Simulation summary

Compound	Space group	Case	Method	Remark	Result
BN	F-43m	vanadium (V, which isn't a vacancy) on B's site, charge 0, spin 1, about Td symmetry, nucleus: B with 4 N at 1.56 Å, 3.61 Å from the atom with the most spin, mean of 6 alike	HSE06	in a test radical the isotropic part was over 25% off the all-electron value	isotropic ¹¹B hyperfine coupling a 0.12 MHz; axial ¹¹B hyperfine coupling b (A∥ = a + 2b) 0.57 MHz
zinc blende cadmium(II) sulfide	F-43m	Ni_i defect, each chemical potential set to the energy per atom of the pure element	rev-vdW-DF2 with HSE06 band edges	a lower state may be missing; not checked against measurements	formation energy with Fermi level in mid gap 1.30 eV; most stable charge with Fermi level in mid gap 1 e